Computed values

| compound | symmetry | system | functional | net magnetic moment [μB/atom] |
|---|---|---|---|---|
| CoCu | Pm-3m | - | PBEsol+SOC | 0.7 |
| Rh3Co5 | I-4m2 | cell parameters taken from Rh3Ir5 | DFT (PBEsol) | 1.5 |